r²SCAN run on rhombohedral ScGaB₂O₆ [R-3, no. 148] finished: calculated Eg^dir = 5.146 eV
BEEF-vdW run on hexagonal AuCuIn₂ [P-6m2, no. 187] finished: D(E) averaged from about 0.2 eV below to about 0.2 eV above EF = 0.406 states/eV per atom
PET-OMAD-S (machine-learned potential) run on Ag7Al [Pmmm] finished: bulk modulus B = 112 GPa
HSE run on vacancy-ordered double perovskite rubidium hexachloroplatinate [Fm-3m, no. 225], +1% biaxial strain in the (001) plane finished: calculated Eg^dir = 3.277 eV